Simulation summary

At the HSE06-D3(BJ)//r2SCAN+rVV10 level, the reaction GeCl4(g) + H* → GeCl3* + HCl(g) (exchange with a surface group; the two bonds swap partners) at a surface Si atom on H-passivated Si(110) (1.25 nm² cell) (remark: its k-points omit Γ, so the gap may be too wide) shows a lowest unoccupied level of the slab (after the step, with any gaseous product gone, relative to vacuum) of -3.75 eV.